First-principles data

compound  symmetry  theory  result
Bi3 Sb1 Si2 Zn2  C2  PBEsol  polycrystalline shear modulus in the Voigt-Reuss-Hill approximation 23.55 GPa; Young's modulus E in the Hill approximation 60.72 GPa; ν (Hill average) 0.289; polycrystalline longitudinal elastic wave velocity vl 3.466 km s⁻¹; transverse elastic wave velocity in the polycrystal 1.887 km s⁻¹; θD^el 203.1 K
Ta2SiC  P63/mmc  PET-MAD-S 1.6 (machine-learned potential)  polycrystalline shear modulus in the Voigt-Reuss-Hill approximation 93.41 GPa; Young's modulus E in the Hill approximation 242.6 GPa; elastic constant C11 277.9 GPa; elastic constant C12 145.9 GPa; elastic constant C13 164.6 GPa; elastic constant C33 304.8 GPa
B2 Cd2 Fe3  Cmmm  MACE-MPA-0 (machine-learned potential)  polycrystalline shear modulus in the Voigt-Reuss-Hill approximation 62.61 GPa; Young's modulus E in the Hill approximation 159.2 GPa; ν (Hill average) 0.272; polycrystalline longitudinal elastic wave velocity vl 4.972 km s⁻¹; transverse elastic wave velocity in the polycrystal 2.784 km s⁻¹; θD^el 401.2 K
Mg2 S4 Te1 Zn3  R3m  PET-OMAD-S (machine-learned potential)  polycrystalline shear modulus in the Voigt-Reuss-Hill approximation 21.12 GPa; Young's modulus E in the Hill approximation 56.59 GPa; elastic constant C11 90.46 GPa; elastic constant C12 45.34 GPa; elastic constant C13 36.05 GPa; elastic constant C33 115.0 GPa
MgHgPb2P4  I-4  PBEsol+D3  polycrystalline shear modulus in the Voigt-Reuss-Hill approximation 23.71 GPa; Young's modulus E in the Hill approximation 63.21 GPa; elastic constant C11 81.33 GPa; elastic constant C12 56.54 GPa; elastic constant C13 52.19 GPa; elastic constant C33 83.66 GPa
Co8 Ir1 Rh1  P3m1  SevenNet-0 (machine-learned potential)  polycrystalline shear modulus in the Voigt-Reuss-Hill approximation 72.40 GPa; Young's modulus E in the Hill approximation 196.9 GPa; elastic constant C11 358.5 GPa; elastic constant C12 228.0 GPa; elastic constant C13 143.3 GPa; elastic constant C33 368.9 GPa
Sc4Co3  R-3m  SevenNet-0 (machine-learned potential)  polycrystalline shear modulus in the Voigt-Reuss-Hill approximation 27.31 GPa; Young's modulus E in the Hill approximation 73.84 GPa; elastic constant C11 133.4 GPa; elastic constant C12 76.34 GPa; elastic constant C13 66.86 GPa; elastic constant C33 87.58 GPa
Cu1 Ga1 Se4 Si1  Aem2  PET-OMat-S (machine-learned potential)  polycrystalline shear modulus in the Voigt-Reuss-Hill approximation 20.78 GPa; Young's modulus E in the Hill approximation 52.11 GPa; highest Gamma-point phonon wavenumber of the calculated cell 421.2 cm-1; energy relative to the I-4 ordering 37.81 meV per atom; ν (Hill average) 0.254; polycrystalline longitudinal elastic wave velocity vl 3.665 km s⁻¹